hafnium tungstate (HfW2O8) (space group P-3m1, trigonal), (0001) in-plane biaxial strain of +0.8% | r2SCAN+D3(BJ) (remark: without LO-TO splitting) | highest zone-center phonon: 1053 cm-1